formula  space group  system  method  remark  result
gaseous SiCl3(OPh)⁺  -  doublet, cation of: trichloro(phenoxy)silane  ωB97X-D3(BJ)  -  net Hirshfeld charge on the Si atom 0.43 e; least positive Hirshfeld charge at a single Cl center -0.03 e; Hirshfeld charge of the most positive chlorine atom -0.01 e; Hirshfeld charge on the phenoxo ligand 0.64 e; unpaired spin population on silicon from Hirshfeld analysis 0.01; Hirshfeld atomic spin population of each Cl 0.00
Hf(OEt)4 adsorbed on Si0.5Ge0.5(100)-(2×1), with one H on each dimer atom  -  coverage 0.41 per nm², intact  ωB97M-V//r2SCAN+rVV10  not checked against measurements; one random arrangement of the alloy; counts from the monomer, though the vapour can be largely dimers; at best metastable, as a reacted form is lower in r2SCAN+rVV10  adsorption energy, negative when adsorption is favourable -0.83 eV
a 6-atom In cluster on α-cristobalite SiO2(101) with 4.9 single silanols per nm²  -  lowest form found, unreacted with the surface  GGA-PBEsol  the same calculation in r2SCAN+rVV10 missed its lab check  E$_b$/n relative to isolated adatoms (positive = attractive) 1.19 eV; reaction energy for cluster(N) → cluster(N−1) + isolated adatom, all adsorbed 1.96 eV; cluster binding energy per atom with respect to atoms in vacuum (> 0 if bound) 1.79 eV; reaction energy for dissociation into adsorbed fragments of 3 and 3 atoms 3.19 eV
amorphous 4:2:3 indium-gallium-zinc oxide  -  O atom (bonded to 1 In, 1 Ga and 1 Zn at 1.80 to 2.08 Å), no defects, quench #2  r²SCAN  such values missed their lab check; a learned potential made the glass  ¹⁷O quadrupolar coupling constant C_Q 4.23 MHz; quadrupolar asymmetry 0.29
Si$_3$N$_4$ (trisilicon tetranitride)  -  lattice Si atom given an initial recoil energy, β-Si3N4 structure, bonded to 4 N, 182-atom cell at 0 K, kicked along [0.18 -0.36 0.18 -1], 49° from pointing at a bonded neighbour, on a line that passes 0.8 Å from the Si atom 4.1 Å ahead, one trajectory after a recoil of 67.5 eV  r2SCAN molecular dynamics  -  recoil atom kinetic energy after 36.44 fs 0.74 eV; recoil atom kinetic energy after 55.31 fs 0.12 eV; recoil atom kinetic energy after 82.74 fs 0.07 eV; recoil atom kinetic energy after 122.69 fs 2.01 eV; recoil atom kinetic energy after 184.51 fs 0.68 eV; recoil atom kinetic energy after 277.1 fs 0.08 eV
OsSi (osmium monosilicide)  Pm$\bar{3}$m, No. 221  $\mathrm{Os_{Si}}$  r2SCAN + dilute-defect thermodynamics  not checked against measurements; uses lower magnetic states in which it wasn't relaxed  effective defect formation energy E$_f$,eff from the local Arrhenius slope of concentration at 300 °C, stoichiometric compound 4.44 eV; effective formation energy at 300 °C with 0.2 at.% excess Os 2.67 eV; effective formation energy at 300 °C with 0.2 at.% excess Si 6.22 eV
the aqueous oxidation of the Si-H bond of Si(SiH3)(OH)2-H (a cluster model of silicon) by H2O2  -  3 further explicit waters, etchant at 1 mol/L, multistep oxidation  PBE0-D3(BJ)/SMD//B3LYP-D4  this method missed its lab check; the change with temperature is unreliable  log10 k (Eyring, per bond, k in s⁻¹, 80 °C, 1 M etchant) -3.6
gas-phase dissociative electron attachment e⁻ + PCl2(OiPr) → PCl(OiPr)⁻ + Cl  -  -  PBE0-D3(BJ)//ωB97X-D3(BJ)  not checked against measurements  thermodynamic threshold (T = 0 K) 2.58 eV
H/Si(001)-(2×1), H-covered everywhere but the reaction site  -  reaction SnH4(g) → SnH3* + H* (dissociative adsorption) at the two atoms of one dimer (bare Si and bare Si), 2.36 nm² simulation cell  transition-state theory on r2SCAN+rVV10  this method missed its lab check on barriers; a lower path may exist  common logarithm of the barrier-crossing frequency per free site, in s⁻¹, from the gas at 1 Torr and 1000 °C 4.3
incorporated water (one molecule, as H2O or two hydroxyls) in low-density InGaZnO$_4$ glass (ρ = 5.24 g·cm⁻³)  -  at a site beside a void where it rests at charge 0 as two hydroxyls, with O bonded to Zn at 2.04 Å, In at 2.21 Å, Zn at 2.27 Å, and O bonded to Zn at 1.98 Å, In at 2.15 Å  HISS  a learned potential made the glass; not checked against measurements, and a related check on crystals missed; one site in one model  E$_{2OH}$ − E$_{molecule}$ -0.58 eV
gas-phase electron-impact dissociative ionization FeI(CO)$_2$ + e⁻ → CO⁺ + FeI(CO) + 2e⁻  -  -  PBE0-D3(BJ)//ωB97X-D3(BJ)  not checked against measurements  thermodynamic threshold (T = 0 K) 14.82 eV
bare (0001)-oriented cobalt surface  -  O atom (in MoO2; bonded to Mo, and to 3 Co of the surface) of the adsorbed product of the step MoO2Cl* → MoO2* + Cl* (earlier: MoO2Cl2 dissociates at its bond to Cl), at a coverage of 1.19/nm²  r2SCAN on r2SCAN+rVV10 geometries  the product may have lower forms  Bader atomic charge q(O) in the electronic ground state -1.08 e; net Bader charge of the core-ionized oxygen atom, core-hole charge included -0.75 e; Bader electrons gained by the adsorbate upon core-hole creation (overestimates the charge transfer) 0.78
the gas-phase dissociation TiCl(OEt)⁻ → Ti(OEt)⁻ + Cl  -  -  ωB97M-V//ωB97X-D3(BJ)  not checked against measurements  energy change on dissociation at 0 K 5.46 eV
the reaction SiH2Cl2* → SiHCl2* + H* on Si-terminated Mo3Si(110)  -  -  RPBE//rev-vdW-DF2  the top lies below the separated reactants or products  activation energy from the adsorbed reactant 0.14 eV; E$_{TS}$ − E(gas-phase reactant) -0.62 eV
reaction Mo((CH3)3CN)2(N(CH3)2)* → Mo((CH3)3CN)2* + N(CH3)2* on Mo(111)  -  -  harmonic transition-state theory on rev-vdW-DF2  this method missed its lab check on barriers  log10 k$_{fwd}$ (s⁻¹) at 200 °C 12.4; log10 k$_{fwd}$ (s⁻¹) at 300 °C 12.6; log10 k$_{fwd}$ (s⁻¹) at 400 °C 12.7; log10 of the reverse rate constant in s⁻¹ at 300 °C, per site at unit coverages 4.1
SiO2 on Si3N4 (model 2)  -  N atom (bonded to 3 Si at 1.71 to 1.73 Å; 1.7 Å from the defect's centre; 6.2 Å into the amorphous Si3N4 from the interface) at a Si dangling bond (backed by three N) (charge -1; 5.4 Å into the amorphous Si3N4 from the interface) in a stack  HSE06 ΔSCF  atoms' shifts narrowly missed their lab check; one small model of the interface; the defect has rebonded away from its first site; not converged with the cell's size  ΔE$_B$(N 1s) referenced to the average line position inside the a-Si$_3$N$_4$ layer without the defect -0.60 eV